Computed values

triclinic Ba6Ni2SiO7 (P1), middle pair by HSE -> shortest distance between the two Si atoms 2.177 Å